Relaxed structures from a DFT study of COOH adsorbed on Ru(10-15) precovered with 1.2 dmpd per nm²

They can include metastable forms and reference structures, such as a clean host or a free molecule. Learned potentials proposed many of the starting structures, and made any amorphous part.

A slab (C15H23O2Ru100), relaxed in rev-vdW-DF2 with the first 50 atoms held:
140
Lattice="14.2115 0 0 -6.4626 11.9131 0 0 0 25" pbc="T T F"
Ru 7.378 0.919 6
Ru 6.086 3.301 6
Ru 4.793 5.684 6
Ru 3.501 8.067 6
Ru 2.208 10.449 6
Ru 0.273 0.148 6.134
Ru -1.02 2.53 6.134
Ru -2.312 4.913 6.134
Ru -3.605 7.296 6.134
Ru -4.897 9.678 6.134
Ru 4.793 1.058 6.803
Ru 3.501 3.441 6.803
Ru 2.208 5.824 6.803
Ru 0.916 8.206 6.803
Ru -0.377 10.589 6.803
Ru 11.899 0.287 6.937
Ru 10.607 2.67 6.937
Ru 9.314 5.053 6.937
Ru 8.022 7.435 6.937
Ru 6.729 9.818 6.937
Ru 2.208 1.198 7.607
Ru 0.916 3.581 7.607
Ru -0.377 5.963 7.607
Ru -1.669 8.346 7.607
Ru -2.962 10.729 7.607
Ru 9.314 0.427 7.741
Ru 8.022 2.81 7.741
Ru 6.729 5.192 7.741
Ru 5.437 7.575 7.741
Ru 4.144 9.957 7.741
Ru -0.377 1.338 8.411
Ru -1.669 3.72 8.411
Ru -2.962 6.103 8.411
Ru -4.254 8.485 8.411
Ru -5.547 10.868 8.411
Ru 6.729 0.567 8.544
Ru 5.437 2.949 8.544
Ru 4.144 5.332 8.544
Ru 2.852 7.714 8.544
Ru 1.559 10.097 8.544
Ru 11.25 1.477 9.214
Ru 9.957 3.86 9.214
Ru 8.665 6.242 9.214
Ru 7.372 8.625 9.214
Ru 6.08 11.008 9.214
Ru 4.144 0.706 9.348
Ru 2.852 3.089 9.348
Ru 1.559 5.471 9.348
Ru 0.267 7.854 9.348
Ru -1.026 10.237 9.348
Ru 8.672 1.617 10.02
Ru 7.383 4.008 10.022
Ru 6.084 6.387 10.019
Ru 4.794 8.768 10.014
Ru 3.5 11.153 10.017
Ru 1.568 0.84 10.12
Ru 0.276 3.226 10.113
Ru -1.011 5.612 10.117
Ru -2.308 7.999 10.124
Ru -3.612 10.37 10.126
Ru 6.079 1.761 10.773
Ru 4.792 4.137 10.774
Ru 3.497 6.523 10.794
Ru 2.2 8.903 10.796
Ru 0.909 11.288 10.795
Ru 13.172 0.989 10.936
Ru 11.884 3.356 10.915
Ru 10.603 5.745 10.935
Ru 8.005 10.519 10.943
Ru 9.293 8.142 10.97
Ru 3.482 1.89 11.632
Ru 2.171 4.27 11.617
Ru -1.707 11.404 11.619
Ru 10.591 1.122 11.724
Ru 9.287 3.498 11.736
Ru 7.999 5.889 11.721
Ru 0.903 6.654 11.653
Ru 6.698 8.264 11.722
Ru -0.396 9.039 11.654
Ru 5.405 10.643 11.71
Ru 0.905 2.034 12.315
Ru -0.408 4.399 12.336
Ru -1.676 6.786 12.326
Ru -2.989 9.135 12.346
Ru -4.269 11.571 12.326
Ru 7.987 1.243 12.465
Ru 6.708 3.638 12.458
Ru 5.397 6.017 12.465
Ru 4.087 8.38 12.48
Ru 2.786 10.769 12.481
Ru 12.617 2.224 13.124
Ru 11.315 4.61 13.106
Ru 10.038 6.924 13.123
Ru 7.394 11.758 13.141
Ru 1.608 8.583 13.235
Ru 8.727 9.368 13.177
Ru 5.463 1.401 13.294
Ru 4.16 3.809 13.296
Ru 2.883 6.202 13.257
Ru 0.306 10.94 13.257
C 10.434 5.019 14.882
C 12.862 0.882 14.959
H 11.872 0.444 15.136
O 10.046 6.2 15.141
H 6.238 10.269 15.091
C 7.302 10.54 15.115
C 5.68 0.262 15.156
C 3.336 4.577 15.171
H 6.51 7.998 15.199
C -4.631 9.425 15.231
C 14.02 0.04 15.259
H 12.96 1.928 15.338
C 4.734 2.541 15.31
H 6.705 4.765 15.31
C 8.16 9.387 15.306
H -4.081 10.361 15.322
H 1.971 0.32 15.424
C 5.904 1.681 15.385
H 3.775 2.021 15.419
H 7.631 3.035 15.364
H 2.435 3.982 15.355
C 4.649 3.991 15.39
H -1.768 11.741 15.359
H 10.43 3.243 15.479
H 3.224 5.633 15.496
H 0.047 11.507 15.474
H 8.005 1.328 15.624
H 8.068 7.24 15.643
H -4.082 8.546 15.572
H 5.461 5.946 15.723
H 0.994 1.755 15.765
C 7.273 2.12 15.847
O 10.122 4.106 15.828
C 7.447 8.135 15.762
C 1.034 0.661 15.884
C 5.764 4.897 15.858
H 7.187 8.234 16.832
H 7.272 2.29 16.939
H 5.968 4.735 16.931
H 1.076 0.428 16.963

A slab (C15H23O2Ru100), relaxed in rev-vdW-DF2 with the first 50 atoms held:
140
Lattice="14.2115 0 0 -6.4626 11.9131 0 0 0 25" pbc="T T F"
Ru 7.378 0.919 6
Ru 6.086 3.301 6
Ru 4.793 5.684 6
Ru 3.501 8.067 6
Ru 2.208 10.449 6
Ru 0.273 0.148 6.134
Ru -1.02 2.53 6.134
Ru -2.312 4.913 6.134
Ru -3.605 7.296 6.134
Ru -4.897 9.678 6.134
Ru 4.793 1.058 6.803
Ru 3.501 3.441 6.803
Ru 2.208 5.824 6.803
Ru 0.916 8.206 6.803
Ru -0.377 10.589 6.803
Ru 11.899 0.287 6.937
Ru 10.607 2.67 6.937
Ru 9.314 5.053 6.937
Ru 8.022 7.435 6.937
Ru 6.729 9.818 6.937
Ru 2.208 1.198 7.607
Ru 0.916 3.581 7.607
Ru -0.377 5.963 7.607
Ru -1.669 8.346 7.607
Ru -2.962 10.729 7.607
Ru 9.314 0.427 7.741
Ru 8.022 2.81 7.741
Ru 6.729 5.192 7.741
Ru 5.437 7.575 7.741
Ru 4.144 9.957 7.741
Ru -0.377 1.338 8.411
Ru -1.669 3.72 8.411
Ru -2.962 6.103 8.411
Ru -4.254 8.485 8.411
Ru -5.547 10.868 8.411
Ru 6.729 0.567 8.544
Ru 5.437 2.949 8.544
Ru 4.144 5.332 8.544
Ru 2.852 7.714 8.544
Ru 1.559 10.097 8.544
Ru 11.25 1.477 9.214
Ru 9.957 3.86 9.214
Ru 8.665 6.242 9.214
Ru 7.372 8.625 9.214
Ru 6.08 11.008 9.214
Ru 4.144 0.706 9.348
Ru 2.852 3.089 9.348
Ru 1.559 5.471 9.348
Ru 0.267 7.854 9.348
Ru -1.026 10.237 9.348
Ru 8.674 1.623 10.018
Ru 7.376 4.009 10.021
Ru 6.087 6.384 10.014
Ru 4.794 8.766 10.013
Ru 3.499 11.149 10.021
Ru 1.565 0.838 10.119
Ru 0.279 3.231 10.117
Ru -1.01 5.61 10.117
Ru -2.314 7.998 10.122
Ru -3.609 10.372 10.128
Ru 6.083 1.753 10.773
Ru 4.786 4.142 10.798
Ru 3.498 6.524 10.793
Ru 2.198 8.903 10.796
Ru 0.908 11.294 10.772
Ru 13.171 0.987 10.933
Ru 11.887 3.355 10.913
Ru 10.601 5.746 10.936
Ru 8.006 10.516 10.942
Ru 9.294 8.142 10.972
Ru 3.464 1.885 11.621
Ru -0.404 9.025 11.618
Ru -1.695 11.415 11.635
Ru 10.585 1.122 11.72
Ru 9.287 3.498 11.734
Ru 2.186 4.268 11.656
Ru 8.005 5.891 11.723
Ru 0.898 6.661 11.654
Ru 6.703 8.266 11.717
Ru 5.401 10.639 11.711
Ru 0.897 2.03 12.32
Ru -0.41 4.398 12.34
Ru -1.679 6.785 12.324
Ru -2.986 9.141 12.344
Ru -4.272 11.57 12.328
Ru 8.002 1.259 12.453
Ru 6.688 3.637 12.464
Ru 5.381 5.999 12.477
Ru 4.079 8.393 12.479
Ru 2.811 10.77 12.467
Ru 12.61 2.219 13.123
Ru 11.307 4.607 13.109
Ru 10.043 6.926 13.125
Ru 7.385 11.752 13.139
Ru 2.9 6.197 13.229
Ru 8.722 9.362 13.18
Ru 5.453 1.428 13.293
Ru 4.17 3.824 13.262
Ru 1.602 8.566 13.262
Ru 0.291 10.94 13.293
C 10.537 5.053 14.926
C 12.829 0.846 14.95
H 6.198 10.229 15.047
H 11.833 0.414 15.11
O 10.08 6.216 15.148
C 7.261 10.498 15.098
C 4.674 2.278 15.16
H 8.06 2.372 15.243
H 6.466 7.94 15.159
C -4.675 9.386 15.249
C 0.479 9.835 15.171
C 6.04 0.223 15.312
H 8.966 0.63 15.316
H 12.931 1.888 15.339
C 8.114 9.342 15.297
C 7.516 11.91 15.261
H 3.772 1.706 15.402
C 5.983 1.676 15.366
H -0.518 9.423 15.362
H -4.13 10.322 15.358
C 0.732 11.251 15.381
H -1.388 11.634 15.447
H 1.926 0.256 15.479
H 4.595 3.346 15.463
H 1.292 9.151 15.495
H 10.753 3.336 15.64
H 6.867 3.626 15.572
H 8.025 7.191 15.608
H -4.131 8.504 15.591
C 7.398 8.082 15.729
H 2.819 10.84 15.667
H 0.959 1.703 15.79
C 7.125 2.575 15.779
C 2.111 11.665 15.843
C 0.982 0.61 15.914
O 10.383 4.187 15.953
H 7.129 8.169 16.798
H 7.321 2.481 16.861
H 2.101 11.885 16.925
H 0.995 0.379 16.994

A slab (C15H23O2Ru100), relaxed in rev-vdW-DF2 with the first 50 atoms held:
140
Lattice="14.2115 0 0 -6.4626 11.9131 0 0 0 25" pbc="T T F"
Ru 7.378 0.919 6
Ru 6.086 3.301 6
Ru 4.793 5.684 6
Ru 3.501 8.067 6
Ru 2.208 10.449 6
Ru 0.273 0.148 6.134
Ru -1.02 2.53 6.134
Ru -2.312 4.913 6.134
Ru -3.605 7.296 6.134
Ru -4.897 9.678 6.134
Ru 4.793 1.058 6.803
Ru 3.501 3.441 6.803
Ru 2.208 5.824 6.803
Ru 0.916 8.206 6.803
Ru -0.377 10.589 6.803
Ru 11.899 0.287 6.937
Ru 10.607 2.67 6.937
Ru 9.314 5.053 6.937
Ru 8.022 7.435 6.937
Ru 6.729 9.818 6.937
Ru 2.208 1.198 7.607
Ru 0.916 3.581 7.607
Ru -0.377 5.963 7.607
Ru -1.669 8.346 7.607
Ru -2.962 10.729 7.607
Ru 9.314 0.427 7.741
Ru 8.022 2.81 7.741
Ru 6.729 5.192 7.741
Ru 5.437 7.575 7.741
Ru 4.144 9.957 7.741
Ru -0.377 1.338 8.411
Ru -1.669 3.72 8.411
Ru -2.962 6.103 8.411
Ru -4.254 8.485 8.411
Ru -5.547 10.868 8.411
Ru 6.729 0.567 8.544
Ru 5.437 2.949 8.544
Ru 4.144 5.332 8.544
Ru 2.852 7.714 8.544
Ru 1.559 10.097 8.544
Ru 11.25 1.477 9.214
Ru 9.957 3.86 9.214
Ru 8.665 6.242 9.214
Ru 7.372 8.625 9.214
Ru 6.08 11.008 9.214
Ru 4.144 0.706 9.348
Ru 2.852 3.089 9.348
Ru 1.559 5.471 9.348
Ru 0.267 7.854 9.348
Ru -1.026 10.237 9.348
Ru 8.672 1.62 10.016
Ru 7.378 3.998 10.016
Ru 6.091 6.389 10.022
Ru 4.791 8.771 10.02
Ru 3.499 11.154 10.014
Ru 1.564 0.841 10.116
Ru 0.275 3.232 10.112
Ru -1.026 5.614 10.117
Ru -2.31 7.992 10.125
Ru -3.605 10.383 10.124
Ru 6.079 1.759 10.794
Ru 4.787 4.146 10.771
Ru 3.497 6.521 10.772
Ru 2.201 8.905 10.793
Ru 0.907 11.287 10.797
Ru 13.185 0.984 10.946
Ru 10.599 5.728 10.928
Ru 9.313 8.129 10.938
Ru 8.004 10.528 10.941
Ru 11.892 3.364 10.953
Ru 3.47 1.874 11.619
Ru 2.193 4.274 11.627
Ru 0.873 6.657 11.62
Ru 10.601 1.125 11.711
Ru 9.303 3.507 11.718
Ru 8.002 5.883 11.732
Ru 6.709 8.269 11.724
Ru -0.4 9.035 11.655
Ru 5.419 10.651 11.722
Ru -1.697 11.424 11.66
Ru 0.903 2.035 12.32
Ru -0.396 4.42 12.32
Ru -2.977 9.18 12.334
Ru -4.31 11.544 12.345
Ru -1.712 6.781 12.35
Ru 7.956 1.238 12.479
Ru 6.697 3.628 12.462
Ru 5.416 6.025 12.456
Ru 4.104 8.403 12.461
Ru 2.792 10.762 12.478
Ru 12.644 2.232 13.137
Ru 9.972 7.014 13.146
Ru 8.698 9.324 13.111
Ru 7.411 11.748 13.148
Ru 11.309 4.58 13.152
Ru 0.315 10.966 13.233
Ru 5.481 1.415 13.259
Ru 4.174 3.793 13.291
Ru 2.868 6.196 13.29
Ru 1.587 8.589 13.259
H 5.482 11.082 14.918
H 11.071 1.312 15.034
H 9.804 3.25 14.954
C 9.444 7.659 15.004
C 12.041 1.822 15.128
C 10.677 3.902 15.086
C 6.51 11.432 15.07
C 4.408 2.688 15.169
C 2.065 7.004 15.162
O 8.836 8.772 15.155
C 13.182 0.928 15.278
C 11.959 3.263 15.279
C 3.47 4.973 15.309
H 6.393 5.433 15.277
H 5.455 7.157 15.293
H 3.421 2.261 15.382
C 4.64 4.109 15.371
H 2.513 4.454 15.446
H 1.17 6.411 15.38
C 3.384 6.424 15.369
H 5.238 2.02 15.485
H -0.186 3.97 15.531
H 1.96 8.065 15.476
H 0.741 2.203 15.554
H 6.741 3.739 15.622
H 4.226 8.387 15.594
H 7.152 10.734 15.618
H 10.478 4.81 15.665
C 6.019 4.549 15.808
C 4.503 7.342 15.805
H 0.974 0.491 15.937
H -1.444 5.165 15.886
C 0.255 1.321 15.986
C -1.185 4.1 15.962
O 9.65 6.956 16.139
H 6.024 4.77 16.891
H 4.673 7.247 16.893
H 9.276 7.485 16.882
H 0.044 1.533 17.05
H -1.133 3.832 17.033
